Task: estimate the rVV10 result for trigonal HfZrSe2Te2 in #164.
Answer: density of states within about 0.2 eV of the Fermi level 0.269 states/eV per atom